First-principles data

With r²SCAN+rVV10, we obtain for GeSe(001) on CsBr(110) a work of separation of 0.22 J/m2, a shortest interatomic distance across the interface of 3.22 angstrom and an interface dipole Δ of 0.57 eV. With r²SCAN with HSE06 band edges, we obtain for IrSi on BeTe(001) (remark: this method failed a lab check: a barrier's change between two contacts on one III–V crystal; this method failed a lab check: a barrier's change between two nitrides or other such compounds on Si or Ge) an n-type SBH of 2.01 eV and a p-type SBH of 0.40 eV. Calculations on ScGe on BP(001) with r2SCAN yield an interface energy per unit area of 0.74 J/m2. Calculations on Zn₃Mo₂O₉(102̄) deposited on ZnSiO₃(110) with r²SCAN+rVV10 with HSE06 band edges yield a valence band step from ZnSiO₃ to Zn₃Mo₂O₉ of 0.73 eV and a conduction band step from ZnSiO₃ to Zn₃Mo₂O₉ of -0.42 eV. With r²SCAN+rVV10, we obtain for Nb₅B₆(010) on CaF₂(111) (remark: this method failed a lab check: work of separation) a work of separation of 1.04 J/m2. With r2SCAN, we obtain for the amorphous HfSiO₄/crystalline Al interface (remark: a learned potential made the glass; this method failed its lab check) an effective work function of 4.092 eV. With r²SCAN with HSE06 band edges, we obtain for Y on AlN(000-1) (remark: this method failed its lab check) an n-type SBH of 2.14 eV and a p-type SBH of 3.46 eV. Calculations on largely disordered AlCd on amorphous HfO2 with r²SCAN with HSE06 band edges (remark: a learned potential made the glass; doubtful) yield a p-type SBH of 4.444 eV. With r²SCAN+rVV10, we obtain for Sb₄Te₃Se₃ in bilayer form (remark: this method failed a lab check: work of separation) a work of separation of 0.306 J/m2. With r²SCAN+rVV10, we obtain for R-3m GeSb2Te4(0001) on R-3m Sb2Te2Se(0001) a work of separation of 0.33 J/m2, a shortest interatomic distance across the interface of 3.93 angstrom and an interface dipole Δ of 0.00 eV. With r2SCAN, we obtain for the Si-on-Al or Si-on-Ga substitutional defect at the interface of Al₀.₅Ga₀.₅As on (001) GaAs (1.56×10¹⁴ per cm²) an energy change on moving the impurity from the main interface site to the Ga site in the bulk of GaAs of -0.01 eV, an energy on the Ga site in the eighth atomic layer of GaAs relative to the main interface site of 0.00 eV, a relative energy E_rel at the gallium site in the 4th atomic plane of GaAs (main interface site as reference) of 0.00 eV, a site energy when replacing gallium in the second atomic layer of GaAs, with the main interface site taken as zero of 0.00 eV, a relative energy when substituting for Ga in the first Al₀.₅Ga₀.₅As atomic layer (main interface site = 0) of 0.02 eV and a relative energy when substituting for Al in the first Al₀.₅Ga₀.₅As atomic layer (main interface site = 0) of 0.00 eV. With r²SCAN with HSE06 band edges, we obtain for MgIr2 on AlGaN2(0001) (remark: this method failed its lab check) an n-type SBH of 2.05 eV and a p-type SBH of 2.14 eV. With r²SCAN with HSE06 band edges, we obtain for the amorphous ZrO₂/crystalline Mo₃HfN₄ interface, with 2 interfacial O atoms per nm² (remark: a learned potential made the glass; doubtful) a p-type SBH of 3.636 eV. Calculations on a Ti₃Ge(110)/rhombohedral Al₂O₃(011̄2) stack with r²SCAN+rVV10 with HSE06 band edges (remark: this method failed a lab check: a barrier's change between two metals on one substrate) yield an n-type SBH of 3.07 eV and a p-type SBH of 5.12 eV. With r2SCAN, we obtain for Ni2Si on Si(001), with segregated Ba an interface energy per unit area of 1.09 J/m2. Calculations on Pd in place of Ti at the interface of C49-TiSi2(131) on Si(111) (1.3×10¹⁴ per cm²) with r2SCAN (remark: another sort of site lies lower; a nearly equal site gives another shift; an idealized interface; this method failed its lab check) yield a segregation energy from bulk C49-TiSi₂ of -1.88 eV and a change in n-type Schottky barrier height (doped − undoped) of -0.13 eV. With r²SCAN+rVV10 with HSE06 band edges, we obtain for the Pt₃Sn(111)–ZnO(101̄0) interface an n-type SBH of 0.55 eV. Calculations on the amorphous HfO₂/crystalline Cu₃Ti interface with r2SCAN (remark: a learned potential made the glass; this method failed its lab check) yield an effective work function of 3.960 eV. Calculations on Te(101̄0) deposited on BiOF(001) with r²SCAN+rVV10 with HSE06 band edges yield a valence band step from BiOF to Te of 2.52 eV. With r²SCAN+rVV10, we obtain for P21/c Pt5Se4(001) on Pnma Sb2Se3(100) a shortest interatomic distance across the interface of 2.49 angstrom and an interface dipole Δ of 0.44 eV. With r²SCAN with HSE06 band edges, we obtain for O-terminated diamond(111) contacted by TiSi (remark: this method failed its lab check) an n-type SBH of 3.25 eV and a p-type SBH of 2.05 eV. Calculations on MgAl₂Se₄(0001) on MgF₂(110) with r²SCAN+rVV10 yield a work of separation of 0.22 J/m2, a shortest interatomic distance across the interface of 3.03 angstrom and an interface dipole Δ of 0.11 eV. Calculations on NbRu(111) on ThOTe(001) with r²SCAN+rVV10 yield a shortest interatomic distance across the interface of 2.59 angstrom and an interface dipole Δ of -0.36 eV. With r²SCAN+rVV10 with HSE06 band edges, we obtain for Pnna BiNbO4(110) on Pbcn AlTaO4(010) a valence band step from AlTaO₄ to BiNbO₄ of -0.13 eV and a conduction band step from AlTaO₄ to BiNbO₄ of -0.97 eV. With r²SCAN+rVV10 with HSE06 band edges, we obtain for F-43m GaAs(110) on F-43m CuBr(110) (remark: not checked against measurements) a valence band step from CuBr to GaAs of 0.62 eV and a conduction band step from CuBr to GaAs of -0.26 eV. As measured, the interface of GaAs with CuBr has a valence band offset of 0.85 eV (GaAs's edge is the higher, photoemission) and a conduction band offset of 0.74 eV (in size, photoemission). With r2SCAN, we obtain for largely disordered CdTi on amorphous ZrO2 with 7 O/nm² between them (remark: a learned potential made the glass; this method failed its lab check) an effective work function of 3.687 eV. With r2SCAN, we obtain for N-terminated diamond(110) contacted by PtSb an interface energy per unit area of 6.32 J/m2. With r²SCAN+rVV10, we obtain for Te(101̄0) on cubic CdS(100) a work of separation of 0.39 J/m2, a shortest interatomic distance across the interface of 2.84 angstrom and an interface dipole Δ of -0.51 eV. Calculations on aluminum contact on germanium, Al(001)/Ge(001), with sulfur replacing germanium at the interface (1.55×10¹⁴ per cm²) with r2SCAN (remark: another sort of site lies lower; an idealized interface; this method failed its lab check) yield a relative energy when substituting for Al in the bulk-like region of Al (main interface site = 0) of 0.68 eV. Calculations on the amorphous Si₀.₈Nb₀.₂O₂.₁/GaN insulator-semiconductor interface with r2SCAN (remark: a learned potential made the glass) yield a dielectric layer mass density of 2.675 g/cm³ and a high-frequency dielectric constant of the insulator of 2.501. Calculations on MoSi2 on diamond(001) with r2SCAN yield an interface energy per unit area of 4.20 J/m2. With r²SCAN with HSE06 band edges, we obtain for Si(001) contacted by HfSi, with Ge segregation (remark: this method failed its lab check) an n-type SBH of 0.38 eV and a p-type SBH of 0.74 eV.